Computed values

Crystal	Symmetry	Case	Functional	Calculated smallest direct gap [eV]
S$_4$SnZr	P2/m	2D sheet, 1-layer slab	revPBE	0.846
SnSiO4	C2221	(110) surface, 15.3 Å film	HSE06	4.517